Computed values

- InPt2Sc3(101) surface [P4/mmm], thickness t = 6.3 Å: DFT (PBEsol) surface energy 1.6 J/m2
- Ca3SnSe4 [P4/mmm], (110) surface, 14.7 Å film: HSE03 (remark: doubtful: it includes the strain energy of another functional's geometry) surface energy 0.3 J/m2
- SnInRh2(100) surface [I4/mmm], thickness t = 4.4 Å: WC surface energy 1.3 J/m2
- HgCu2SiSe2Te2(110) surface [Fmm2], thickness t = 11.8 Å: PET-OMat-S (machine-learned potential) surface energy 0.3 J/m2
- Cr8N(100) surface [P42/mnm], thickness t = 16.5 Å: DFT (r2SCAN) surface energy 3.3 J/m2
- In2Ag2MgSr(11-20) surface [P-3m1], thickness t = 9.4 Å: DFT (r2SCAN) surface energy 0.8 J/m2
- BiZrY(100) surface [P4/nmm], thickness t = 8.6 Å: DFT (PBEsol) surface energy 1.4 J/m2
- Cs2InCrI6 [Fm-3m], (110) surface, 12.5 Å film: DFT (PBEsol) (remark: not the ground state) surface energy 0.1 J/m2
- Al2VO5 [Cmcm], (001) surface, 14.3 Å film: hybrid DFT (HSE06) (remark: doubtful: it includes the strain energy of another functional's geometry) surface energy 0.9 J/m2
- AlAg5(11-20) surface [P-3m1], thickness t = 8.7 Å: SCAN+rVV10 (remark: doubtful: it includes the strain energy of another functional's geometry) surface energy 1.3 J/m2
- Ba5Ag [P4/mmm], (110) surface, 5.9 Å film: r²SCAN+SOC (remark: doubtful: it includes the strain energy of another functional's geometry) surface energy 0.3 J/m2
- Al3CuNiCo(110) surface [P4mm], thickness t = 4.1 Å: hybrid DFT (HSE06) (remark: doubtful: it includes the strain energy of another functional's geometry) surface energy 1.6 J/m2
- OsBaF6(11-20) surface [R-3], thickness t = 11.2 Å: HISS (remark: doubtful: it includes the strain energy of another functional's geometry) surface energy 0.2 J/m2
- URuB4 [Cmmm], (010) surface, 9.3 Å film: r²SCAN+rVV10 surface energy 3.2 J/m2
- ThS2 [Fm-3m], (311) surface, 11.9 Å film: r²SCAN+rVV10 (remark: doubtful: it includes the strain energy of another functional's geometry) surface energy 1.2 J/m2
- Pd2Nb(110) surface [I4/mmm], thickness t = 9.4 Å: HSEsol (remark: doubtful: it includes the strain energy of another functional's geometry) surface energy 2.1 J/m2